First-principles data

tetragonal Co2 Mg1 O4 in P4$_1$22 by r2SCAN meta-GGA => mass density 5.07 g cm⁻³, energy above the convex hull of competing phases 79 meV atom⁻¹, cohesive energy per atom 4.98 eV/atom
monoclinic Al1 O4 Ta1 in P2/c by r2SCAN meta-GGA => mass density 7.50 g cm⁻³, energy above the convex hull of competing phases 9 meV atom⁻¹, cohesive energy per atom 7.02 eV/atom; vs experiment: Al1 O4 Ta1 (alumotantite, Pbcn): density 7.47 g/cm³
V2WO6 in P42/mnm by r2SCAN meta-GGA => mass density 6.69 g cm⁻³, energy above the convex hull of competing phases -20 meV atom⁻¹, cohesive energy per atom 6.36 eV/atom; vs experiment: density 6560 kg/m³, or 6.56 g/cm³
trigonal Ba1 K4 P6 Zn6 in P312 by r2SCAN meta-GGA => mass density 3.37 g cm⁻³, energy above the convex hull of competing phases 61 meV atom⁻¹, cohesive energy per atom 2.64 eV/atom
tetragonal Ga2 Ge1 N4 Zn1 in I$\bar{4}$ by r2SCAN meta-GGA => mass density 6.11 g cm⁻³, energy above the convex hull of competing phases 20 meV atom⁻¹, cohesive energy per atom 4.25 eV/atom
rhombohedral Cu1 S6 Ti3 in R$\bar{3}$ by HSE06 hybrid DFT => mass density 3.72 g cm⁻³
orthorhombic Mo1 S4 W1 in Pmma by r2SCAN+D4 => mass density 6.20 g cm⁻³, energy above the convex hull of competing phases -3 meV atom⁻¹
rhombohedral Bi2 S2 Se1 in R3m by r2SCAN meta-GGA => mass density 6.60 g cm⁻³, energy above the convex hull of competing phases 14 meV atom⁻¹, cohesive energy per atom 3.02 eV/atom